Computed values

With HSE, we obtain for LiZrRhPb intermetallic (space group No. 216) a theoretical widest gap near the Fermi level of 1.620 eV and a theoretical gap between filled and empty levels of 1.620 eV.